At the r²SCAN+rVV10 shifted to the HSE06 gap level, CuO$_{2}$F$_{2}$ [C2/m] shows a static refractive index n(0) of 1.51, an electronic dielectric constant of 2.28, a real refractive index (589 nm) of 1.53, a Δn (long-wavelength limit) of 0.198, an optical birefringence at 589 nm of 0.206 and a V$_{d}$ of 39.

At the r²SCAN with HSE06 band edges level, interstitial Y in BaY2O4 [Pnma] (in the growth that favours it most) shows a formation energy with the Fermi level at midgap of 1.08 eV.

According to r2SCAN meta-GGA, ZnSO4·H2O [C2/c] (at 300 K) has a 90% thermal conductivity accumulation frequency of 197 cm-1.

At the r2SCAN meta-GGA level, AuLa$_{3}$O$_{6}$ [P2/m] (at T = 300 K) shows a lattice component of thermal conductivity (κ$_{l}$) of 2.8 W/(m K), a lattice contribution to thermal conductivity in the isotopically pure limit of 2.8 W/(m K), a phonon thermal conductivity for a grain size of 100 nm of 2.3 W/(m K), a lattice thermal diffusivity of 1.2 mm²/s and an anharmonic linewidth/frequency (heat-capacity-weighted, %) of 4.3.

At the r²SCAN with HSE06 band edges level, Pm$_{Ba}$ in BaGeF$_{6}$ [R$\bar{3}$m] (optimal growth conditions for forming the defect) shows a formation energy (charge +1, Fermi level at VBM) of -4.29 eV and a formation energy (charge -1, Fermi level at VBM) of 8.17 eV.

According to r2SCAN meta-GGA, La4Ga2N [C2/m] has a logarithmic volume derivative of the magnetic moment of 1.80.

At the r²SCAN+SOC level, AgCoZr2 [P4/mmm, #123] shows a Zr orbital moment for magnetization along the b axis of -0.007 μ_B.

At the r²SCAN with HSE06 band edges level, C on O's site in K6Si2O7 [P21/c] (site 2a at 0 0 0) shows a (−/2−) double acceptor level below the conduction band of 0.31 eV.

At the HSE06 hybrid DFT level, OsSr$_{2}$LiO$_{6}$ [Fm$\bar{3}$m] shows a computed band gap of 0.86 eV.

According to r2SCAN meta-GGA, Ir$_{2}$Rh$_{3}$Mg [C2/m] has a magnitude of e²qQ/h at the Ir site of 78.2 MHz and a highest nuclear quadrupole resonance frequency of iridium of 43.3 MHz.

According to HSE06+SOC, electrons as charge carriers in GeSiSe$_{3}$ [C2/m] has a (PF/τ)_max (300 K) of 7.9 ×10¹⁰ W/(m K² s), a (PF/τ)_max (600 K) of 26 ×10¹⁰ W/(m K² s) and a (PF/τ)_max (900 K) of 46 ×10¹⁰ W/(m K² s).

At the r2SCAN meta-GGA level, 197Au Mössbauer spectroscopy of Zn$_{3}$AuCa$_{2}$Ge$_{4}$ [P$\bar{4}$m2] shows a quadrupole splitting (QS) at the Au site of -0.86 mm/s, a V$_{zz}$(Au) of -8.12 ×10²¹ V/m² and a (V$_{xx}$ − V$_{yy}$)/V$_{zz}$ at the Au site of 0.00.

At the r²SCAN+rVV10 with HSE06 band edges level, the tetragonal GeO$_{2}$(100)/tetragonal PbClF(001) heterointerface (remark: this method missed its lab check) shows an E$_{c}$(film) - E$_{c}$(substrate) of -1.82 eV.

At the r²SCAN with HSE06 band edges level, LaIr5 on 4H-SiC(000-1) (remark: this method failed its lab check) shows an n-type Schottky barrier of 0.99 eV.

At the HSE06 hybrid DFT level, V$_{C}$ in C$_{11}$H$_{16}$Cl$_{3}$N$_{5}$Pd [P$\bar{1}$] shows a (−/2−) double acceptor level below the conduction band of 0.20 eV.

At the r²SCAN+SOC level, YCuO3 [Pbcm] (remark: The undoped crystal's own electrons and holes change the coefficient by 10 μV/K or more up to 10¹⁸ per cm³ at 900 K, and the second set's often at heavier doping and lower temperature too. Those values hang on the gap, and on giving electrons and holes the same relaxation time. r2SCAN usually makes a gap too narrow) shows an intrinsic conductivity per unit relaxation time (σ/τ) at T = 600 K of 4.4e-05 ×10¹⁸ per Ω m s.